[GGA-PBEsol] filled skutterudite CeRu₄Sb₁₂: Hubbard-I promotion energy of an f electron into empty conduction states = 2.7 eV